DFT results

| Formula | Space group | Case | Method | Remark | Result |
|---|---|---|---|---|---|
| RhPdBi4 | P4/mmm | (101) surface, 7.7 Å thick film | HSE12s | - | DOS within ~0.2 eV of EF 0.442 states/eV per atom |
| Ga2Al3Sb4P | Cm | - | MACE-MPA-0 (machine-learned potential) | - | aggregate compressional wave velocity VP 4.548 km/s; polycrystalline transverse sound velocity 2.494 km/s; Debye temperature ΘD from the average sound velocity 273.3 K |
| Cs2AgVS4 | Fddd | Ti on the vanadium site (Ti_V), on 1 of 4 sublattice sites | HSE06 hybrid DFT | doubtful: a hybrid seldom loses a moment, so this one has probably kept a false state from its start | calculated largest eigenvalue gap in the neighborhood of the Fermi level 2.285 eV; calculated E_gap (HOMO-LUMO) 0.000 eV; total magnetic moment per cell 0.000 μ_B; largest local magnetic moment (spin contribution) 0.043 μ_B |
| Ba2TlNbO6 | R-3 | neutral Tl-on-Ba antisite defect (Tl_Ba), 30-atom host supercell, chemical potentials taken from the elemental phases | DFT (PBEsol) | - | defect formation enthalpy ΔHf 6.02 eV |
| RbK2LaBr6 | R3 | - | RS-DDH | - | calculated largest eigenvalue gap in the neighborhood of the Fermi level 7.554 eV; calculated E_gap (HOMO-LUMO) 7.554 eV |
| Y3Cu2Zn4 | - | (001) film, slab thickness of about 8 Å, indexed in the ordered cell, Y atoms nearest the surface replaced with Lu | HSE06 hybrid DFT | - | work function 3.59 eV |
| SrAuGa2Sn | Imm2 | (100) surface, 4.4 Å film | r2SCAN meta-GGA | doubtful | DOS within ~0.2 eV of EF 0.443 states/eV per atom |
| RaBiO2I | C2/c | F on the O site (F_O), on 1 of 12 sublattice sites | r2SCAN meta-GGA | - | substitution energy E_sub -0.22 eV |
| Pd5Ag2 | C2/c | - | r2SCAN meta-GGA | - | cell volume per atom 15.6 Å³ per atom |
| In3GaTeSe3 | Cm | Bi on the Te site (Bi_Te) (next to 3 In), on 1 of 6 sublattice sites | r²SCAN+D3(BJ)-ATM | doubtful: it includes the strain energy of another functional's geometry | substitution energy E_sub 1.46 eV |
| SnSTe | Imma | (110) surface, 11.1 Å thick film | HSE06 hybrid DFT | - | calculated minimum direct band gap 0.752 eV |
| La2FePdO6 | R-3 | (11-20) surface, 5.6 Å film | DFT (PBEsol) | not the ground state | net magnetic moment μ 0.40 Bohr magnetons per atom |
| CoTeI | - | neutral I vacancy (V_I) in a sheet, supercell size: 36 atoms | HSE06 hybrid DFT | doubtful | work function 5.07 eV |
| Ta4NbMo2C7 | Cm | Cr on the Mo site (Cr_Mo) (site 1 of 2), on 1 of 6 sublattice sites | r2SCAN meta-GGA | - | DOS within ~0.4 eV of EF 0.360 states/eV per atom; spin polarization P close to the Fermi level 3.09 %; total magnetic moment per cell 2.539 μ_B; largest local magnetic moment (spin contribution) 2.378 μ_B |
| Ag8Sn | I4/mmm | - | OFR2 | doubtful: it includes the strain energy of another functional's geometry | heat of formation 0.01 eV atom⁻¹ |
| HfZr3Co4 | Pmmm | neutral Hf vacancy (V_Hf), supercell size: 32 atoms | r2SCAN meta-GGA | - | DOS within ~0.4 eV of EF 0.901 states/eV per atom |